First-principles data

Task: estimate the HSE result for Se on C's site in C [Fd-3m] (charge -1, spin 1/2, about Cs symmetry, nucleus: C with 3 C at 1.51 to 1.52 Å and 1 Se at 1.87 Å, 1.87 Å from the atom with the most spin, the higher in isotropic coupling's size of 2 such) (remark: this charge is never the stable one; probably depends on the cell's size).
Answer: A(¹³C) principal value (smallest in magnitude) 138 MHz, A(¹³C) principal value (second largest in magnitude) 139 MHz, ¹³C hyperfine tensor eigenvalue with the largest absolute value 166 MHz and core-polarization contribution to the ¹³C isotropic hyperfine coupling constant -8.05 MHz